With HSEsol, we obtain for a (110) surface slab of Ta5W4Ru (~9 Å thick) a computed band gap of 0.00 eV.

With HISS, we obtain for InGa4NAs4 (11-20) [R3m] (5.9 Å thick film) a computed band gap of 1.50 eV.

With HSE06 hybrid DFT, we obtain for the (001) surface of CaNi4Si6 [I-42m] (8.4 Å film) a computed band gap of 0.00 eV.

Calculations on Ba2Rh2Zn [R-3m] with DFT-LDA yield a computed band gap of 0.00 eV.